Computed values

crystal  symmetry  system  functional  remark  surface formation energy [J/m²]
tetragonal Sr2ZrTiO6  I4/m  (100) slab, 11.2 Å thick  GGA-PBE  doubtful: it includes the strain energy of another functional's geometry  1.1
orthorhombic TiSnS4  Imma  (110) slab, 5.0 Å thick  DFT-LDA  doubtful: it includes the strain energy of another functional's geometry  0.5
trigonal NbVC  P3m1  (11-20) slab, 4.5 Å thick  GGA-PBE  -  3.0
monoclinic AgAsO2  C2  (001) slab, 18.9 Å thick  GGA-PBE  doubtful: it includes the strain energy of another functional's geometry  0.3